Calculated properties

DFT (PBEsol) predicts that Pt5Si3 (Pbam, no. 55) has a density of electronic states g(E) within roughly 0.4 eV on either side of the Fermi level of 0.299 states/eV per atom.